Computed values

Task: estimate the transition-state theory on rev-vdW-DF2//r2SCAN+rVV10 result for the reaction O-H* + HfCl4 → O-HfCl3* + HCl at a full inhibitor layer of aniline (bound by aniline → C6H6N* + H*; 1.4 per nm²), less one molecule per cell, on dried amorphous SiO2, with strained, exposed Si and 1.4 free OH per nm² (1.45 nm² cell, gas at 10 Pa) (remark: not checked against measurements; one patch of a glass that a learned potential made; the slab has a lower form; with estimated vibrations).
Answer: log10 of the net rate per site in s⁻¹, ignoring competing reactions (150 °C) -0.2, log10 of the net rate per site in s⁻¹, ignoring competing reactions (250 °C) 0.2 and log10 of the net rate per site in s⁻¹, ignoring competing reactions (350 °C) 0.1

Task: estimate the transition-state theory on rev-vdW-DF2//r2SCAN+rVV10 result for the reaction [C4H7O]* + Hf(NMe2)4 → NMe2* + [C4H7O]Hf(NMe2)3* (Hf(NMe2)4 = tetrakis(dimethylamido)hafnium) at a full inhibitor layer of butanal (bound by butanal → C4H7O* + ½ H2; 3.8 per nm²) on Ru (0001), bare (lateral cell area 1.57 nm², under 10 Pa of gas) (remark: not checked against measurements; from a constrained structure, not a true saddle; the product can fall back, so it assumes a further step that takes 1 s; with estimated vibrations).
Answer: log10 of the net rate per site in s⁻¹, ignoring competing reactions (150 °C) -19.8, log10 of the net rate per site in s⁻¹, ignoring competing reactions (250 °C) -19.8 and log10 of the net rate per site in s⁻¹, ignoring competing reactions (350 °C) -19.8

Task: estimate the transition-state theory on rev-vdW-DF2//r2SCAN+rVV10 result for the reaction Hf(NMe2)4 → C8H23HfN4* + H* (by C-H scission; Hf(NMe2)4 = tetrakis(dimethylamido)hafnium) at a full inhibitor layer of acetic acid (bound by AcOH → C2H3O2* + ½ H2; 7.4 per nm²), less one molecule per cell, on bare W(110) (1.48 nm² cell, gas at 10 Pa) (remark: not checked against measurements; a product has no bond to the surface, and might desorb; assumes that the H is carried off; with estimated vibrations).
Answer: log10 of the net rate per site in s⁻¹, ignoring competing reactions (150 °C) -28.0, log10 of the net rate per site in s⁻¹, ignoring competing reactions (250 °C) -23.9 and log10 of the net rate per site in s⁻¹, ignoring competing reactions (350 °C) -21.2

Task: estimate the transition-state theory on rev-vdW-DF2//r2SCAN+rVV10 result for the reaction N-H* + RuCpEt(CO)2 → N-Ru(C5H5)(CO)2* + C2H6 (RuCpEt(CO)2 = dicarbonyl(cyclopentadienyl)(ethyl)ruthenium) on amorphous Si3N4 with surface densities of 4.3 NH2 and 4.3 NH per nm² (lateral cell area 1.16 nm², under 10 Pa of gas) (remark: this method missed its lab check on sticking probabilities; its edge-sharing tetrahedra may be unusually reactive; one patch of a glass that a learned potential made; the slab has a lower form; with estimated vibrations).
Answer: log10 of the net rate per site in s⁻¹, ignoring competing reactions (150 °C) -19.7, log10 of the net rate per site in s⁻¹, ignoring competing reactions (250 °C) -16.5, log10 of the net rate per site in s⁻¹, ignoring competing reactions (350 °C) -14.2 and log10 of the net rate per site in s⁻¹, ignoring competing reactions (450 °C) -12.6